DFT results

Calculations on Ag2Cd2Ga2TeSe5 (P1) with HSE yield a calculated electronic band gap of 1.12 eV.